DFT results

Q: What does PBE give for BiRuO3 (R3c)?
A: The polycrystalline shear modulus in the Voigt-Reuss-Hill approximation is 53.72 GPa, the E_VRH is 143.4 GPa, the elastic modulus C11 is 268.6 GPa, the elastic modulus C12 is 186.2 GPa, the elastic modulus C13 is 98.77 GPa and the elastic modulus C33 is 138.1 GPa.

Q: What does PBEsol give for TiCo5In2N2 (I4/mmm, no. 139)?
A: The D(E) averaged from about 0.4 eV below to about 0.4 eV above EF is 0.767 states/eV per atom, the spin polarisation of the electronic states near the Fermi level is -19.37 %, the highest Γ-point phonon frequency of the simulation cell is 682.1 1/cm, the maximum atom-resolved spin moment is 0.922 Bohr magnetons and the mixing enthalpy with respect to Pm-3m Ti3InN and Pm-3m Co3InN is 8.689 meV/atom.

Task: estimate the PBE+rVV10L result for zinc blende aluminum phosphide.
Answer: highest Γ-point phonon frequency of the simulation cell 429.6 1/cm

Task: estimate the LDA result for Ti2CGa MAX phase (P63/mmc).
Answer: D(E) averaged from about 0.4 eV below to about 0.4 eV above EF 0.396 states/eV per atom